Simulation summary

crystal	case	theory	result
gaseous CuHCl	name: chlorohydridocopper	ωB97X-D3(BJ)	Cu-H distance 1.481 Å; Cu-Cl distance 2.127 Å; Cl-Cu-H angle 180 degrees
gaseous CuH(hfac)	name: (hexafluoroacetylacetonato)hydridocopper	ωB97X-D3(BJ)	Cu-H distance (center to ligand) 1.488 Å; shortest Cu-O distance (center to ligand) 1.917 Å; longest Cu-O distance (center to ligand) 1.955 Å; smallest H-Cu-O angle 101 degrees; largest H-Cu-O angle 164 degrees; O-Cu-O angle 95 degrees
gas-phase metathesis [Cu(acac)2] + AlH3 → [CuH(acac)] + AlH2(acac)	acac: acetylacetonate	ωB97X-D3(BJ)	Cu-H distance (new bond in the first product) 1.50 Å; Cu-H Mayer bond order (new bond in the first product) 0.94; Hirshfeld charge on the Cu in the first product 0.52 e; Al-O distance (new bond in the second product) 1.84 Å; Al-O Mayer bond order (new bond in the second product) 1.38; Hirshfeld charge on the Al in the second product 0.41 e